DFT results

Task: estimate the r²SCAN+rVV10 result for Sn₂CuIr₂ZrHfLi (R3m, No. 160).
Answer: formation enthalpy -0.7 eV per atom

Q: What does HSE06+D3 give for Ga₂AgAsP₄ (I4̄2m, No. 121)?
A: The formation enthalpy is -0.1 eV per atom.

Q: What does r2SCAN give for ordered Hf₀.₅Zr₀.₅N (P6₃/mmc, No. 194)?
A: The formation enthalpy is -2.0 eV per atom.

Q: What does r2SCAN give for Pd₃Ni₃La₆P₁₆S (P4̄3n, No. 218)?
A: The formation enthalpy is -1.1 eV per atom.

Task: estimate the r2SCAN result for EuBaF₄ (P2₁/m, No. 11).
Answer: formation enthalpy -4.1 eV per atom

Q: What does HSE06 give for NiMgP₂O₇ (P1, No. 1)?
A: The formation enthalpy is -2.4 eV per atom.

Task: estimate the r²SCAN+rVV10 result for antimonselite (antimony selenide).
Answer: formation enthalpy -0.3 eV per atom
When it is measured, the formation enthalpy is -127.7 kJ/mol (298 K).

Task: estimate the r2SCAN result for Cu₂SCl (R3m, No. 160).
Answer: formation enthalpy -0.5 eV per atom

Task: estimate the r²SCAN+rVV10 result for Nb₃TeIBr₃Cl₃ (P3m1, No. 156).
Answer: formation enthalpy -1.2 eV per atom

Task: estimate the r2SCAN result for InZnEu (Pnma, No. 62).
Answer: formation enthalpy -0.5 eV per atom

Task: estimate the r2SCAN result for CuSi₂P₃ (Cc, No. 9).
Answer: formation enthalpy -0.3 eV per atom

Task: estimate the HSE06 result for PtGe2O5 (Pnma).
Answer: formation enthalpy -1.3 eV per atom

Q: What does rev-vdW-DF2 give for ordered PdTe₀.₂₅Se₀.₇₅ (R3m, No. 160)?
A: The formation enthalpy is -0.2 eV per atom.

Task: estimate the r²SCAN+rVV10 result for ordered In₀.₅Al₀.₅Te (I4/mcm, No. 140).
Answer: formation enthalpy -0.5 eV per atom

Task: estimate the HSE06 result for β-aluminum titanate (Cmcm, No. 63).
Answer: formation enthalpy -3.2 eV per atom
Experiment gives it a formation enthalpy of -3.3776 eV/atom (rhomb, 298 K).

Q: What does r2SCAN give for Zr5Ta2Nb5O5N15 (Cm)?
A: The formation enthalpy is -1.9 eV per atom.